With ωB97X-D3(BJ), we obtain for gaseous CrF4⁻ (quartet, anion of: chromium tetrafluoride) a distance from the Cr centre to the nearest ligand F atom of 1.795 Å, a longest Cr(center)–F(ligand) distance of 1.854 Å, a narrowest F–Cr–F angle of 102 ° and a widest F–Cr–F angle of 135 °.